Computed values

NaLaBaS<sub>3</sub> (Cmcm) by AM05 -> mean electron effective mass 0.64 electron masses
Ba2YSbO6 (R-3) by LDA -> mean electron effective mass 0.44 electron masses
Ca<sub>2</sub>Ba<sub>2</sub>As<sub>2</sub>O (I4/mmm) by PBEsol -> mean electron effective mass 0.14 electron masses
RbKMg2Sb2 (P4mm) by PBEsol -> mean electron effective mass 0.28 electron masses
ZnMg<sub>5</sub>TeS<sub>2</sub>Se<sub>3</sub> (P1) by GLLB-SC -> mean electron effective mass 0.25 electron masses
CuRbCs<sub>4</sub>O<sub>2</sub>S (P4/mmm) by r²SCAN+D4 -> mean electron effective mass 0.59 electron masses
TiSe<sub>2</sub>I<sub>2</sub> (C2/m) by rVV10 -> mean electron effective mass 1.02 electron masses
ZnCdBe<sub>2</sub>O<sub>4</sub> (P3m1) by PBEsol -> mean electron effective mass 0.28 electron masses
Cs2PbSe2O8 (R-3m) by r²SCAN-L -> mean electron effective mass 0.71 electron masses
Tl4Au4Se2TeS (Imm2) by PBEsol -> mean electron effective mass 0.31 electron masses
AlGa<sub>2</sub>YAs<sub>4</sub> (I-42m) by HSE06 -> mean electron effective mass 0.13 electron masses
Nb<sub>3</sub>Li<sub>2</sub>NaO<sub>6</sub> (Cm) by PBEsol (remark: doubtful) -> mean electron effective mass 1.35 electron masses